* a single Co adatom on Cu(100) with Ni in a quarter of its top layer: RPBE (remark: not checked against measurements; the added element's arrangement is assumed) minimum activation energy for surface diffusion by hopping 0.800 eV, Ea (exchange mechanism, adatom with surface atom) 0.744 eV
* amorphous SiO2 surface with an OH density of 4.1 nm⁻², reaction OH* + CF3COOH → O2CCF3* + H2O, 1.45 nm² surface unit cell, gas-phase pressure of 10 Pa: transition-state theory on HSE06-D3(BJ)//r2SCAN+rVV10 (remark: r2SCAN+rVV10 missed its lab check on sticking probabilities; one patch of a glass that a learned potential made; the slab has a lower form) Arrhenius Ea of the reaction from the adsorbed state at 250 °C 1.12 eV, base-10 logarithm of the unimolecular rate constant from the adsorbed state in s⁻¹ at 250 °C 0.8, lg(k_rev/s⁻¹), T = 250 °C 4.4, log10 of the reaction probability per impingement at T = 250 °C -8.6
* unsupported (101) nanosheet comprising 8 cationic layers of orthorhombic Pca21-HfO2, polarization along c, 2 F⁻ adsorbed on the positive surface and 2 O replaced by F on the negative surface per 36 Å² cell: HSE06 on r2SCAN+rVV10 geometries (remark: this method missed its lab check; it may have no barrier to the lower form; only metastable; the k-mesh can miss a band edge) bulk-referenced ionization potential of the positively polarized surface 8.16 eV, ionisation energy I from bulk Ev at the surface with negative bound charge 7.60 eV
* amorphous InGaZnO4 of low density (5.24 g/cm³), O atom (of a hydroxyl; neighbours Ga at 1.85 Å (which has 4 O), In at 2.15 Å (3 O); H at 0.998 Å; 1.0 Å from the defect) at interstitial H (charge -1; as a hydroxyl; nearest metals Ga at 2.5 Å, Zn at 2.5 Å, In at 2.7 Å, Zn at 3.0 Å and In at 3.1 Å): DFT (r2SCAN) (remark: such values missed their lab check; a learned potential made the glass; it may ionize in a larger cell; metals trap two of the electrons, and in HSE06 such forms are almost never as stable as charge +1; includes a lasting rearrangement of the glass) electric quadrupole coupling constant C_Q of the O-17 nucleus 6.89 MHz, quadrupolar asymmetry 0.55